First-principles data

Compound & Symmetry & System & Functional & Remark & Formation energy per atom [eV atom⁻¹] & experiment \\
\hline
N2 Ta1 V1 & P3m1 & - & r²SCAN & - & -1.10 & - \\
ordered Al$_{0.5}$Ga$_{1.5}$O$_{3}$ & Cm & - & PBE & doubtful: it includes the strain energy of another functional's geometry & -2.04 & - \\
CdSiP2 & P3m1 & - & rVV10 & - & 0.01 & CdSiP2 (I-42d): formation enthalpy -108.8 kJ/mol, or -0.2819 eV/atom \\
Ca2 Cl2 O2 Pd1 & I4/mmm & - & PBEsol & - & -1.95 & - \\
Mg1 O3 Zn2 & P3m1 & ordering with P3m1 symmetry, 17% of pairs unlike & PBEsol & - & -1.90 & - \\
Li2AgF3 & C2/m & - & WC & - & -2.31 & - \\
Cu1 Ir1 Pt1 & P3m1 & - & PBEsol & - & 0.05 & - \\
F5 Mn1 Rb1 & Pmc2$_{1}$ & - & PBE+U & - & -2.78 & - \\
Hf2 Ru3 Si3 V1 & Amm2 & - & SCAN & doubtful: it includes the strain energy of another functional's geometry & -0.84 & - \\
Ta2Cl & C2/m & - & LAK & doubtful: it includes the strain energy of another functional's geometry & -0.11 & - \\
Cl3 Cs1 Sr1 & P1 & - & PBE & - & -2.35 & - \\
SiSn & I-4m2 & - & r²SCAN & doubtful: it includes the strain energy of another functional's geometry & 0.47 & - \\